DFT results

- CuCoSnTe₄ (Imma): BEEF-vdW density of states within about 0.4 eV of the Fermi energy 0.532 states/eV per atom